Computed values

According to rev-vdW-DF2, a parallel bilayer of GaS midway between AbbA BccB and AbbA CaaC stacking (sites lettered from the bottom, anions in capitals, doped by two symmetric gates, carriers at 300 K, atoms held fixed) (remark: not checked against measurements) has an electronic free energy relative to AbbA BccB stacking with 3×10¹³ electrons per cm² of 13.34 meV per unit cell.